DFT results

PBEsol gives zinc(II) sulfide [#186] (+3% (0001) biaxial strain, out-of-plane dimension fixed) a lowest optical-branch frequency at the BZ center (negative for an imaginary mode) of 17.93 cm-1, a relative permittivity εr (electronic contribution, averaged over directions) of 6.138, a direction-averaged n(0) of 2.478 and a signed birefringence (nε − nω) of -0.029. Experiment gives unstrained ZnS (F-43m) a refractive index of 2.26 (infrared ATR material). Experiment gives unstrained ZnS (phase not stated) an electronic permittivity of 5.2. Experiment gives unstrained ZnS (wurtzite, P63mc) a size of the birefringence of 0.004 (single crystal, at 1400 nm). EAM (force field) gives CuPt [#123] (remark: without LO-TO splitting) a highest phonon wavenumber at q = 0 (without LO–TO splitting) of 239 cm-1.